Simulation summary

Crystal	Case	Theory	Nearest surface Si distance from adsorbate Co [angstrom]	Shortest adsorbate-surface Co-Co bond length [angstrom]	Nearest surface Co distance from adsorbate C [angstrom]	Longest cobalt-carbon bond length in the adsorbate [angstrom]	Longest carbon-carbon bond length in the adsorbate [angstrom]	Longest carbon-oxygen bond length in the adsorbate [angstrom]
CoCp(CO)2 adsorbed on Si-terminated CoSi2(111) precovered with 2.7 N(CH3)2 per nm²	in-plane cell area 1.49 nm²	rev-vdW-DF2	2.40	2.67	1.82	2.16	1.45	1.20